Calculated properties

Calculations on TaIrSn in F-43m with r²SCAN+rVV10 yield a calculated density of 13.87 g/cm^3, an energy above the convex hull of competing phases of -167 meV atom⁻¹ and an E_coh of 7.08 eV per atom.